Calculated properties

[r²SCAN+rVV10] Fm-3m ScSe (100)/Pa-3 CuS2 (100) junction: ideal work of separation (W_sep) = 2.09 J/m², closest atomic contact across the interface = 2.38 Å, contact potential = -2.25 eV
[r²SCAN+rVV10] P-3m1 PtTe2(0001) on P-4m2 AlInAs2(100) [zincblende (110)] (remark: this method failed a lab check: work of separation): ideal work of separation (W_sep) = 0.302 J/m²